Calculated properties

* C4H10CaN2O10 [C2/c, #15], hole transport: HSE06 + SOC (remark: The holes are so heavy that they may hop rather than move in bands, which the calculation assumes) 300 K Seebeck coefficient when doped to 1e+18 carriers per cubic centimeter 734 μV K⁻¹, 300 K Seebeck coefficient when doped to 1e+19 carriers per cubic centimeter 536 μV K⁻¹, 300 K Seebeck coefficient when doped to 1e+20 carriers per cubic centimeter 337 μV K⁻¹, 300 K Seebeck coefficient when doped to 1e+21 carriers per cubic centimeter 136 μV K⁻¹
* ordered AgIn0.5Ga0.5Se2 [I-4, #82]: r²SCAN+rVV10 one-dimensional rms displacement of Ag atoms at 0 K 0.058 Å, one-dimensional rms displacement of In atoms at 0 K 0.044 Å, one-dimensional rms displacement of Ga atoms at 0 K 0.046 Å, one-dimensional rms displacement of Se atoms at 0 K 0.047 Å
* K2TiSi6O15 [P-1, #2], hole transport: HSE06 + SOC 900 K Seebeck coefficient when doped to 1e+18 carriers per cubic centimeter 774 μV K⁻¹, 900 K Seebeck coefficient when doped to 1e+19 carriers per cubic centimeter 575 μV K⁻¹, 900 K Seebeck coefficient when doped to 1e+20 carriers per cubic centimeter 376 μV K⁻¹, 900 K Seebeck coefficient when doped to 1e+21 carriers per cubic centimeter 173 μV K⁻¹
* SrAsO3 [P1]: r2SCAN mass-specific isochoric heat capacity at 298 K 0.461 J g⁻¹ K⁻¹
* Ag3PO4 [I-42m]: HSE06 + SOC intrinsic Seebeck coefficient at 900 K -584 μV K⁻¹
* La2CuFeO6 [R-3, #148]: r²SCAN+U formation energy from the elements -2.60 eV per atom
* AgBiO2 [P21/m], at 600 K: r²SCAN+rVV10 wavenumber below which vibrational modes carry 50% of the heat current 36 cm^-1, wavenumber below which vibrational modes carry 90% of the heat current 246 cm^-1
* ordered HgGe0.5Si0.5P2 [I-4, #82], temperature: 300 K: r2SCAN wavenumber below which vibrational modes carry 50% of the heat current 29 cm^-1, wavenumber below which vibrational modes carry 90% of the heat current 132 cm^-1
* ordered ZnSn0.5Si0.5N2 [Pmn21, #31]: r2SCAN calculated minimum direct band gap with spin-orbit coupling 1.60 eV
* K4BeP2 [R-3m]: r²SCAN+rVV10 and r²SCAN electron–LO-phonon coupling constant αe 1.60, electron polaron binding energy 41 meV, e⁻ polaron eff. mass 0.44 m0, hole Fröhlich coupling constant 6.47, mean polar LO phonon energy 25 meV
* Ga2Te2Se [Cc], holes: HSE06 + SOC 900 K Seebeck coefficient when doped to 1e+18 carriers per cubic centimeter 619 μV K⁻¹, 900 K Seebeck coefficient when doped to 1e+19 carriers per cubic centimeter 423 μV K⁻¹, 900 K Seebeck coefficient when doped to 1e+20 carriers per cubic centimeter 240 μV K⁻¹, 900 K Seebeck coefficient when doped to 1e+21 carriers per cubic centimeter 96 μV K⁻¹
* La3CuSiSe7 [P63, #173]: r²SCAN+rVV10 and r²SCAN elastic modulus c11 103 GPa, elastic modulus c12 35.0 GPa, elastic modulus c13 41.4 GPa, elastic modulus c33 94.2 GPa, elastic modulus c44 31.2 GPa
* LuTaO4 [I41/a, #88]: r2SCAN hole Fröhlich coupling constant 4.59, polaron binding energy Ep (holes) 288 meV, m* (hole polaron) 8.8 m0, mean polar LO phonon energy 59 meV
* BaZnCl4 [Pbcn, #60]: r²SCAN+rVV10 highest phonon frequency ω_max 321 cm^-1, ωLO,max at Γ 319 cm^-1, first moment of the normalized phonon density of states 145 cm^-1, Debye temperature θD from the average phonon frequency 278 K, largest phonon band gap 51 cm^-1, E_ZPE 26.9 meV per atom
* Sr2CaMoO6 [P21/c, #14], hole transport: HSE06 + SOC (remark: The holes are so heavy that they may hop rather than move in bands, which the calculation assumes) 900 K Seebeck coefficient when doped to 1e+18 carriers per cubic centimeter 906 μV K⁻¹, 900 K Seebeck coefficient when doped to 1e+19 carriers per cubic centimeter 708 μV K⁻¹, 900 K Seebeck coefficient when doped to 1e+20 carriers per cubic centimeter 510 μV K⁻¹, 900 K Seebeck coefficient when doped to 1e+21 carriers per cubic centimeter 312 μV K⁻¹
* CaAu2(SO4)4 [C2/m, #12]: r2SCAN F_vib including zero-point energy at 50 K 93 meV per atom, F_vib including zero-point energy at 100 K 91 meV per atom, F_vib including zero-point energy at 200 K 82 meV per atom, F_vib including zero-point energy at 298 K 67 meV per atom, F_vib including zero-point energy at 600 K -11 meV per atom, F_vib including zero-point energy at 1000 K -165 meV per atom
* gamma-SeO2: r²SCAN+rVV10 hull distance 0.0 meV per atom, crystal binding energy relative to isolated atoms 3.55 eV per atom, crystallographic density Dx 4.42 g/cc; vs measured: SeO2 (selenolite, P42/mbc): density 4.16 g/cm³ (calculated from X-ray cell)
* BaIn2As2 [P2/m, #10], temperature: 300 K: r²SCAN+rVV10 wavenumber below which vibrational modes carry 50% of the heat current 36 cm^-1, wavenumber below which vibrational modes carry 90% of the heat current 83 cm^-1
* SnGe4O9 [C2, #5]: r2SCAN NLO coefficient d_powder 0.82 pm/V, largest nonlinear optical coefficient d with fundamental and second harmonic polarised in the same direction 1.40 pm/V, Miller coefficient 0.040 pm/V
* Rb2SnSbH [P21/m, #11], temperature: 300 K: r²SCAN+rVV10 lattice contribution to the thermal conductivity 1.0 W/(m K), phonon thermal conductivity of the isotopically pure crystal 1.0 W/(m K), lattice thermal conductivity at a grain size of 100 nm 0.83 W/(m K), thermal diffusivity α (lattice only) 0.98 mm²/s, volumetric heat capacity at constant volume 1.04 MJ/(m³ K), anharmonic phonon line width in % of frequency (heat-capacity-weighted average) 4.8
* LaP5 [P21/m], holes: r²SCAN + SOC (remark: The undoped crystal's own electrons and holes change the coefficient by 10 μV/K or more up to 10¹⁸ per cm³ at 300 K, up to 10¹⁹ at 600 K and up to 10²⁰ at 900 K, and the second set's often at heavier doping and lower temperature too. Those values, of which some even have their sign reversed, hang on the gap, and on giving electrons and holes the same relaxation time. r2SCAN usually makes a gap too narrow. HSE06 gives these bands a gap of 0.61 eV) 300 K Seebeck coefficient when doped to 1e+18 carriers per cubic centimeter 488 μV K⁻¹, 300 K Seebeck coefficient when doped to 1e+19 carriers per cubic centimeter 305 μV K⁻¹, 300 K Seebeck coefficient when doped to 1e+20 carriers per cubic centimeter 140 μV K⁻¹, 300 K Seebeck coefficient when doped to 1e+21 carriers per cubic centimeter 38 μV K⁻¹
* SrLaAuS3 [Cmcm], holes: HSE06 + SOC 300 K Seebeck coefficient when doped to 1e+18 carriers per cubic centimeter 551 μV K⁻¹, 300 K Seebeck coefficient when doped to 1e+19 carriers per cubic centimeter 357 μV K⁻¹, 300 K Seebeck coefficient when doped to 1e+20 carriers per cubic centimeter 187 μV K⁻¹, 300 K Seebeck coefficient when doped to 1e+21 carriers per cubic centimeter 71 μV K⁻¹
* Li4Sr3Ge2N6 [C2/m, #12]: r2SCAN electron–LO-phonon coupling constant αe 1.63, electron polaron binding energy 79 meV, e⁻ polaron eff. mass 0.48 m0, hole Fröhlich coupling constant 3.02, polaron binding energy Ep (holes) 149 meV, m* (hole polaron) 2.3 m0
* Sb2Se2S [R3m], holes: HSE06 + SOC peak relaxation-time-normalized power factor at 300 K 24 ×10¹⁰ W/(m K² s), peak relaxation-time-normalized power factor at 600 K 55 ×10¹⁰ W/(m K² s), peak relaxation-time-normalized power factor at 900 K 81 ×10¹⁰ W/(m K² s)
* ZnCr5Se8 [F-43m, #216], temperature: 600 K: r2SCAN frequency at 50% cumulative lattice thermal conductivity for 100 nm grains 50 cm^-1, frequency at 90% cumulative lattice thermal conductivity for 100 nm grains 119 cm^-1
* La4Ge3 [I-43d, #220], hole transport: HSE06 + SOC peak relaxation-time-normalized power factor at 300 K 3.7 ×10¹⁰ W/(m K² s), peak relaxation-time-normalized power factor at 600 K 10 ×10¹⁰ W/(m K² s), peak relaxation-time-normalized power factor at 900 K 17 ×10¹⁰ W/(m K² s)
* AgInTeSe [I212121, #24], hole transport: HSE06 + SOC 900 K Seebeck coefficient when doped to 1e+18 carriers per cubic centimeter 530 μV K⁻¹, 900 K Seebeck coefficient when doped to 1e+19 carriers per cubic centimeter 442 μV K⁻¹, 900 K Seebeck coefficient when doped to 1e+20 carriers per cubic centimeter 253 μV K⁻¹, 900 K Seebeck coefficient when doped to 1e+21 carriers per cubic centimeter 105 μV K⁻¹
* ordered Hf0.5Zr0.5O2 [P-1, #2], hole transport: r²SCAN + SOC 300 K Seebeck coefficient when doped to 1e+18 carriers per cubic centimeter 685 μV K⁻¹, 300 K Seebeck coefficient when doped to 1e+19 carriers per cubic centimeter 487 μV K⁻¹, 300 K Seebeck coefficient when doped to 1e+20 carriers per cubic centimeter 292 μV K⁻¹, 300 K Seebeck coefficient when doped to 1e+21 carriers per cubic centimeter 107 μV K⁻¹
* AlSiP [R3m, #160]: r2SCAN (remark: signs depend on the cell's orientation) SHG tensor component d33 -44.3 pm/V, SHG tensor component d31 4.92 pm/V, SHG tensor component d22 -1.07 pm/V
* Ag2HgSiO4 [Fmm2, #42]: HSE06 ion-clamped dielectric constant 4.10, refractive index 2.03, linear birefringence 0.084, sub-gap reflectivity R 0.115, electronic polarizability 13.9 Å³ per formula unit
* Cu2CoO3 [Pmmn, #59], temperature: 300 K: r²SCAN+U cubic anharmonic force as a percentage of the harmonic force at classical thermal displacements 21, four-phonon percentage of the total scattering rate of heat-carrying phonons 9, percentage of lattice thermal conductivity from wave-like tunnelling 3
* Zn3As2O6 [Pbam, #55]: r2SCAN F_vib including zero-point energy at 50 K 62 meV per atom, F_vib including zero-point energy at 100 K 59 meV per atom, F_vib including zero-point energy at 200 K 47 meV per atom, F_vib including zero-point energy at 298 K 26 meV per atom, F_vib including zero-point energy at 600 K -73 meV per atom, F_vib including zero-point energy at 1000 K -260 meV per atom